Si(001)-(2×1) surface terminated with hydrogen except at the reaction site, band of the symmetric Si-H stretch of SiH3 bonded to Si (one mode per cell) at the reacting site after the step Si2H6(g) → SiH3* + SiH3* (at neighbouring atoms of two dimers in one row (bare Si and bare Ge)), lateral cell size 2.4 nm² by PBEsol (remark: not checked against measurements; the product may have lower forms) → infrared intensity (per cell, field normal to the surface) 12 km/mol
amorphous SiO₂ surface with 4.1 OH groups per nm², band of the O-H stretch of OH bonded to Si (one mode per cell) at the reacting site after the step O-H* + (O)2HfCl2* → (O)3HfCl* + HCl (earlier: HfCl4 binds at O-H and loses Cl as HCl, then the grafted group loses Cl as HCl to another O-H), lateral cell size 1.5 nm² by rev-vdW-DF2 (remark: not checked against measurements; one small patch, and a learned potential made the glass; the product may have lower forms) → infrared intensity (per cell, field normal to the surface) 38 km/mol
Ge(100)-(2×1), with one H on each dimer atom, band of the Ge-H stretch of GeH bonded to three Ge (2 modes per cell) at the reacting site before the step Ge-H* + HfCl4 → Ge-HfCl3* + HCl, 1.3 nm² cell by rev-vdW-DF2 (remark: not checked against measurements) → infrared intensity (per cell, field normal to the surface) 47 km/mol
(0001) surface of β-Si₃N₄ bearing 6.0 NH₂ and 6.0 NH per square nanometer, band of the Si-N stretch of NH2 bonded to Si (mixed with the motion of the slab's own bonds; bend of NH bonded to two Si; one mode per cell) at the reacting site after the step N-HfCl3* + NH3 → N-HfCl2(NH2)* + HCl (earlier: HfCl4 binds at N-H and loses Cl as HCl), lateral cell size 1.5 nm² by PBEsol (remark: not checked against measurements; the product may have lower forms; rough, from few k-points) → infrared intensity (per cell, summed over both in-plane directions) 10 km/mol
hydroxylated monoclinic HfO₂(-111) with terminal and bridging OH densities of 2.3 and 2.3 nm⁻² respectively, band of the O-H stretch of OH bonded to two Hf (one mode per cell) at the reacting site after the step OH* + EtSH → SEt* + H2O, lateral cell size 1.3 nm² by PBEsol (remark: not checked against measurements; the product may have lower forms) → infrared intensity (per cell, field normal to the surface) 9.4 km/mol